First-principles data

Crystal  Symmetry  Theory  Result
Ca3SbO  Pm-3m, #221  r²SCAN+rVV10  formation energy -1.84 eV per atom
half-Heusler PdMgSb (110)  -  RPBE  adsorption energy of H by RPBE 0.02 eV
AgLaO2  R-3m, #166  r2SCAN  density 5.96 g/cm³; energy above competing phases 22 meV/atom; cohesive energy 5.48 eV/atom
ordered BeSiAs0.5P1.5  C2, #5  r2SCAN  bulk modulus 96 GPa